First-principles data

Crystal & Symmetry & System & experiment & Functional & Remark & Result \\
\hline
V3Sc2O8 & C2/m, no. 12 & - & - & DFT-r2SCAN & - & total magnetic moment per atom 0.38 μB per atom \\
Hg2InSe & C2/m & (010) surface, 10.2 Å film & - & N12 & - & theoretical band gap 0.18 eV \\
AlPt7 & Fm-3m, no. 225 & Ge_Al, 1/4 substitution & - & DFT-HSE06 & - & density of states within about 0.4 eV of the Fermi energy 0.753 states/eV per atom \\
KGeVCl6 & P312 & (11-20) surface, 13.0 Å film & - & DFT-r2SCAN & - & specific surface energy 0.10 J/m2 \\
VSnO4 & I41md & - & - & DFT-PBEsol & - & total magnetic moment per atom 0.17 μB per atom \\
Zn4CdSe4Te & R3m, no. 160 & (11-20) surface plane, 8.2 Å thick & - & DFT-HSE06 & - & E_vac − E_CBM 3.56 eV \\
ZrTl4Te4 & C2/m, no. 12 & (110) surface plane, 4.0 Å thick & - & DFT-HSE06 & - & theoretical minimum direct band gap 1.307 eV \\
NiMg3O4 & Pm-3m, no. 221 & Pd_Ni, 1/8 substitution & - & DFT-HSE06 & - & substitution energy E_sub 3.11 eV \\
Pb7S2Te5 & P-1, no. 2 & Al_Pb (next to 6 Te), 1/14 substitution & - & optB86b-vdW & doubtful: it includes the strain energy of another functional's geometry & substitution energy E_sub 0.61 eV \\
Pt2La2Ca & P4/mbm, no. 127 & (100) surface plane, 7.9 Å thick & - & HISS+SOC & - & work function Φ 2.65 eV \\
GaInLi2Se4 & I-4, no. 82 & - & - & DFT-r2SCAN & - & lattice parameter a 5.931 Å; c 11.29 Å \\
Rb2YScSe4 & P2/m & - & - & DFT-HSE06 & - & theoretical widest band gap in the vicinity of the Fermi level 2.570 eV; theoretical HOMO-LUMO energy gap ΔEHL 2.570 eV \\
RuY3Ba & Pmma, no. 51 & (001) surface plane, 19.9 Å thick & - & DFT-PBEsol & - & specific surface energy 0.64 J/m2 \\
TbRu3B2 & P6/mmm & O substituting for B, 8.33% O & - & DFT-PBEsol & - & density of states within about 0.4 eV of the Fermi energy 1.318 states/eV per atom; near-EF spin polarization -52.64 %; net spin magnetisation per cell 36.48 μ_B; largest single-site spin moment (m_max) 5.958 μ_B \\
ZnPdRh2Sc4 & R-3m, no. 166 & Rh_Pd^{0}, relative to the pure elements, supercell of 32 atoms & - & GAM & doubtful: it includes the strain energy of another functional's geometry & defect formation energy -0.50 eV \\
Mg3Ir2CuIn3 & P-62m & Ca substituting for Mg, 1 in 9 & - & DFT-HSE06 & - & substitution energy E_sub 0.13 eV \\
CsMo3Te3 & - & (10-10) film, about 9 Å thick, with K for the outermost Cs & - & DFT-HSE06 & - & theoretical band gap 0.00 eV \\
2H-CuScO2 & P63/mmc, no. 194 & Ir_Sc, 1/8 substitution & undoped CuScO2 (phase not stated): band gap = 3.5 eV & DFT-HSE06 & - & theoretical widest band gap in the vicinity of the Fermi level 3.486 eV; theoretical HOMO-LUMO energy gap ΔEHL 3.486 eV \\
Sc3In2GaN6 & Pm & Cd substituting for Sc (site 3 of 3), 1 in 12 & - & r2SCAN+rVV10 & doubtful: the moment doesn't fit the electron count, so bands are partly filled on this k-mesh & theoretical widest band gap in the vicinity of the Fermi level 1.246 eV; theoretical HOMO-LUMO energy gap ΔEHL 0.000 eV \\
WGe2 & I4/mmm, no. 139 & - & - & optB86b-vdW & - & density of states within about 0.4 eV of the Fermi energy 0.266 states/eV per atom \\
NiAg8 & I4/mmm & Au substituting for Ag (next to 10 Ag and 2 Ni), 1 in 24 & - & DFT-r2SCAN & - & density of states within about 0.4 eV of the Fermi energy 0.382 states/eV per atom \\
SrAuIn & Pnma & (100) surface, 15.3 Å film & - & HSE12s & doubtful: it includes the strain energy of another functional's geometry & specific surface energy 0.82 J/m2 \\
Ga8P3As5 & Cm, no. 8 & P_As^{0} (site 2 of 5), calculated in a cell of 32 atoms & - & DFT-HSE06 & - & theoretical widest band gap in the vicinity of the Fermi level 1.893 eV; theoretical HOMO-LUMO energy gap ΔEHL 1.893 eV \\
AlGa5N4P2 & P3, no. 143 & V_P^{0} (next to 1 Al and 3 Ga), calculated in a cell of 36 atoms & - & DFT-r2SCAN & - & theoretical widest band gap in the vicinity of the Fermi level 1.095 eV; theoretical HOMO-LUMO energy gap ΔEHL 0.000 eV \\
LiSnS2 & R-3m & (11-20) surface, 9.4 Å film & - & DFT-HSE06 & doubtful: it includes the strain energy of another functional's geometry & specific surface energy 0.02 J/m2 \\
TbKS2 & R-3m, no. 166 & (11-20) surface plane, 4.0 Å thick & - & DFT-HSE06 & - & largest single-site spin moment (m_max) 5.915 μ_B \\
AlBiO3 & Pcca, no. 54 & (001) surface plane, 9.8 Å thick & - & r2SCAN+D4 & - & specific surface energy 1.83 J/m2 \\
RbNiBr3 & P63/mmc & (10-10) surface, 18.8 Å film & - & DFT-PBEsol & not the ground state & specific surface energy 0.10 J/m2 \\
Mo2TiWS8 & P3m1, no. 156 & W_Mo^{0} (site 2 of 2), calculated in a cell of 36 atoms & - & MGGAC & - & density of states within about 0.4 eV of the Fermi energy 0.139 states/eV per atom \\
Sn2NiMg & Cmmm, no. 65 & (100) surface plane, 4.6 Å thick & - & HSE12s & - & density of states within about 0.2 eV of the Fermi energy 0.476 states/eV per atom \\
Al3Ir & P42/mnm, no. 136 & (100) surface plane, 9.8 Å thick & - & r2SCAN+D3(BJ) & - & specific surface energy 2.23 J/m2 \\
Co2La2GeSi & P4mm, no. 99 & - & - & r2SCAN+rVV10 & - & average volume per atom 20.0 Å3/atom \\